Crystal	System	Functional	Remark	Overall reaction energy, normalised to the number of atoms removed [eV]
am-Al₂O₃ with 7.2 F per nm² of surface	reaction Al* + 3 F* + SiI4(g) → Al vacancy + AlF2I(g) + SiFI3(g) at a top Al atom (originally bonded to 2 O and 2 F), 1.11 nm² supercell	rev-vdW-DF2//r2SCAN+rVV10	r2SCAN+rVV10 missed its lab check on which materials etch; one patch of a glass that a learned potential made; the surface is metastable, as it has a lower form	2.61
α-AlF₃(011̄2) (CN = 5 site)	reaction Al* + 3 F* + 3 CH4(g) → Al vacancy + Al(CH3)3(g) + 3 HF(g) at a top Al atom (originally bonded to 5 F), 1.92 nm² supercell	rev-vdW-DF2//r2SCAN+rVV10	r2SCAN+rVV10 missed its lab check on which materials etch	10.49